{"compound": "Al(C2H5)F(ads) → AlF(ads) + C2H5(ads) on Ni2Al3(10-11) with Al termination", "method": "harmonic transition-state theory on RPBE//rev-vdW-DF2", "remark": "the barrier may be too low, as DFT didn't follow the whole path", "base-10 logarithm of the forward reaction rate constant in s⁻¹ at 200 °C": 7.1, "base-10 logarithm of the forward reaction rate constant in s⁻¹ at 300 °C": 8.0, "base-10 logarithm of the forward reaction rate constant in s⁻¹ at 400 °C": 8.7, "log10 of the reverse rate coefficient in s⁻¹ per surface site at 300 °C, for unit coverages of the reacting species": 4.1}
{"compound": "the reaction H2* → 2 H* on Al/Rh-terminated RhAl(110) precovered with 6.9 Cl per nm²", "system": "1.01 nm² cell", "method": "harmonic transition-state theory on RPBE//rev-vdW-DF2", "base-10 logarithm of the forward reaction rate constant in s⁻¹ at 200 °C": 12.8, "base-10 logarithm of the forward reaction rate constant in s⁻¹ at 300 °C": 12.9, "base-10 logarithm of the forward reaction rate constant in s⁻¹ at 400 °C": 12.9, "log10 of the reverse rate coefficient in s⁻¹ per surface site at 300 °C, for unit coverages of the reacting species": 11.1}
{"compound": "RuCl(CO)* dissociation into RuCl* and CO* on the Al/Ru-terminated RuAl(110) surface", "method": "harmonic transition-state theory on optB88-vdW//rev-vdW-DF2", "remark": "the same calculation in rev-vdW-DF2 missed its lab check on barriers; the barrier may be too low, as DFT didn't follow the whole path; an earlier saddle may be higher", "base-10 logarithm of the forward reaction rate constant in s⁻¹ at 200 °C": 9.8, "base-10 logarithm of the forward reaction rate constant in s⁻¹ at 300 °C": 10.4, "base-10 logarithm of the forward reaction rate constant in s⁻¹ at 400 °C": 10.9, "log10 of the reverse rate coefficient in s⁻¹ per surface site at 300 °C, for unit coverages of the reacting species": 6.1}
{"compound": "the reaction Ru(C2H5)Cp(CO)2* → Ru(CH3CH)Cp(CO)2* + H* on Ru(10-15) precovered with 4.1 C2H5 per nm²", "system": "1.69 nm² cell", "method": "harmonic transition-state theory on RPBE//rev-vdW-DF2", "remark": "may be too fast, as any rise to the separated fragments isn't counted; the reactant is unbound in this method, so this means little", "base-10 logarithm of the forward reaction rate constant in s⁻¹ at 200 °C": 12.7, "base-10 logarithm of the forward reaction rate constant in s⁻¹ at 300 °C": 12.8, "base-10 logarithm of the forward reaction rate constant in s⁻¹ at 400 °C": 12.9}